DFT results

Calculations on LuPt2B (P6222) with r2SCAN+SOC (remark: The undoped crystal's own electrons and holes change the coefficient by 10 μV/K or more up to 10²¹ per cm³ at 300 K, up to 10²¹ at 600 K and up to 10²¹ at 900 K, and the second set's often at heavier doping and lower temperature too. Those values, of which some even have their sign reversed, hang on the overlap, and on giving electrons and holes the same relaxation time. r2SCAN can close a real gap. HSE06 gives these bands no gap) yield an undoped conductivity σ along lattice vector a divided by scattering time τ at room temperature of 33 ×10¹⁸ per Ω m s, an undoped conductivity σ along lattice vector a divided by scattering time τ at 600 K of 34 ×10¹⁸ per Ω m s, an undoped conductivity σ along lattice vector a divided by scattering time τ at 900 K of 38 ×10¹⁸ per Ω m s, an undoped electrical conductivity over relaxation time along the c axis at room temperature of 48 ×10¹⁸ per Ω m s, an undoped electrical conductivity over relaxation time along the c axis at 600 K of 59 ×10¹⁸ per Ω m s and an undoped electrical conductivity over relaxation time along the c axis at 900 K of 71 ×10¹⁸ per Ω m s.